Computed values

r2SCAN+rVV10, against HSE06's band edges run on 3R-MoSe2 [R3m], interstitial Ni finished: donor ionisation energy (EC − ED) = 1.23 eV, depth of the defect's deepest level from the nearer band edge = 0.18 eV